Crystal  Space group  System  Theory  Remark  Result
F-terminated α-quartz SiO$_2$(0001) (9.7 F/nm²)  -  etch step (*O)2SiF2 + COF2(g) → (*O)SiF3 + *OCOF (COF2 breaking the Si-O back bond), in-plane cell area of 1.44 nm²  transition-state theory on HSE06-D3(BJ)//r2SCAN+rVV10 with a ωB97M-V cluster correction  r2SCAN+rVV10 missed its lab check on barriers  log10 of the rate of passage through the TS in s⁻¹ per free site from the gas-phase reactant at 1 Torr and 25 °C -36.9; log10 of the rate of passage through the TS in s⁻¹ per free site from the gas-phase reactant at 1 Torr and 250 °C -21.0; log10 of the rate of passage through the TS in s⁻¹ per free site from the gas-phase reactant at 1 Torr and 600 °C -12.3; log10 of the rate constant in s⁻¹ for reaction from the adsorbed state at 25 °C -29.3; log10 of the rate constant in s⁻¹ for reaction from the adsorbed state at 250 °C -12.2
atomic Cl adsorbed on InP(100)-(2×2), ending in P dimers with one H each  -  at an adsorbate coverage of 0.72 per square nanometre  r2SCAN+rVV10  a self-trapped state could be lower; the gap nearly closes, so it's sensitive to the cell and method  d$_{min}$(Cl_ads-In_surf) 2.74 Å
a-InGaZnO$_4$  -  In atom (neighbours O at 2.05, 2.09, 2.13, 2.13 and 2.22 Å; nearest metal Zn at 2.95 Å; 2.86 Å from the defect) at interstitial H (charge 0; as H on metal; nearest metals Zn at 1.7 Å, In at 1.9 Å, Ga at 2.8 Å, Zn at 2.8 Å and In at 2.9 Å)  HSE06 on r2SCAN geometries  a learned potential made the glass; the structure isn't a minimum in HSE06; this form is never the stable one in HSE06  spin-up minus spin-down s-electron count in the atomic PAW sphere -0.001 electrons; l = 1 projected spin population in the atom's PAW augmentation sphere -0.002 electrons; spin-up minus spin-down d occupation in the atom's PAW sphere -0.001 electrons
the gas-phase reaction Ga(mmp) → Ga + mmp  -  mmp: 1-methoxy-2-methyl-2-propoxo  a collision-limit estimate on ωB97M(2)//PBE0-D3(BJ)  not checked against measurements  log10(k∞,max/s⁻¹) at 200 °C -30.9; log10(k∞,max/s⁻¹) at 300 °C -22.5; log10(k∞,max/s⁻¹) at 400 °C -16.6
Ni$_3$Sn  Pmmn  upper face (011), I parallel to the (011) plane and ⊥ [100], single grain, diffuse surfaces (p = 0), lattice parameters with a less than b  r2SCAN + a Boltzmann size-effect model  not checked against measurements; its bulk resistivity comes from a calculation that missed its lab check  ρ(295 K) of a square wire, w = h = 5 nm 26.5 micro-ohm cm; ρ(295 K) of a square wire, w = h = 10 nm 17.7 micro-ohm cm; ρ(295 K) of a square wire, w = h = 20 nm 13.1 micro-ohm cm
NbCl$_4$(OH$_2$)⁻ + Cl dissociation channel of electron attachment to an isolated NbCl$_5$(OH$_2$) molecule  -  -  ωB97M-V//ωB97X-D3(BJ)  not checked against measurements  thermochemical reaction threshold ΔE(0 K) 0.19 eV
3C-SiC  F-43m  Cu on Si's site, in its lowest form at each charge  DD-r2SCAN  the spin is unsure; not checked against measurements  lowest eigenvalue of the elastic dipole tensor in charge state +1, with the Fermi level at the VBM (positive for lattice expansion) -0.9 eV; P$_2$ (principal elastic dipole components ordered P$_1$ ≤ P$_2$ ≤ P$_3$, positive = expansive), q = +1, E$_F$ = E$_{VBM}$ 6.6 eV; maximum eigenvalue of the elastic dipole tensor P$_{ij}$ for q = +1 and E$_F$ = E$_{VBM}$ (positive = expansive) 6.6 eV
amorphous In-Ga-Zn-O (In:Ga:Zn = 5:1:6)  -  O atom (bonded to 2 In, 1 Ga and 1 Zn at 1.87 to 2.30 Å), non-defective cell, melt-quench realization 4  r2SCAN with semicore states  such values missed their lab check; a learned potential made the glass  oxygen-17 quadrupolar coupling C_Q -2.68 MHz
CH$_3$ on Al/Ni-terminated NiAl(110) in the presence of preadsorbed CH (6.4 × 10¹⁴ cm⁻²)  -  A = 0.94 nm²  optB88-vdW//rev-vdW-DF2  the same calculation in rev-vdW-DF2 missed its lab check on clean surfaces; the layer rearranges into a lower form than its reference  adsorbate binding energy (negative = attractive) -1.62 eV; adsorption energy relative to that on the clean surface (positive = destabilized) -0.03 eV
a-In-Zn-O (cation ratio In:Zn = 1:1)  -  O atom (bonded to 1 In and 2 Zn; 3.68 Å from the defect) at interstitial H (charge -1; as a hydroxyl; nearest metals Zn at 2.5 Å, In at 2.6 Å, In at 2.7 Å, Zn at 2.8 Å and In at 2.8 Å)  HSE06 on r2SCAN geometries  such values missed their lab check; a learned potential made the glass; it may ionize in a larger cell; metals trap two of the electrons, and in HSE06 such forms are almost never as stable as charge +1; includes a lasting rearrangement of the glass  oxygen-17 quadrupolar coupling C_Q 4.30 MHz
bond-breaking step that turns adsorbed AlCl3F into adsorbed AlCl2F plus chlorine adatom on Al/Ir-terminated IrAl(110)  -  -  harmonic transition-state theory on optB88-vdW//rev-vdW-DF2  the same calculation in rev-vdW-DF2 missed its lab check on barriers  log10(k$_1$/s⁻¹), forward step, T = 200 °C 6.7; log10(k$_1$/s⁻¹), forward step, T = 300 °C 7.8; log10(k$_1$/s⁻¹), forward step, T = 400 °C 8.5; log10 of the reverse rate coefficient in s⁻¹ per surface site at 300 °C, for unit coverages of the reacting species 4.0
ZrNiAl-type LaPdSn  -  geometry optimized at the r²SCAN level  PBEsol + Boltzmann transport with a constant mean free path  the same calculation in r2SCAN missed its lab check; so anisotropic that a polycrystal's value can lie far from the mean  Hall carrier concentration n$_H$ at 295 K (from the magnitude of the mean R$_H$) 0.714 ×10²² cm⁻³; Hall mobility per nm of mean free path at 295 K 2.00 cm² V⁻¹ s⁻¹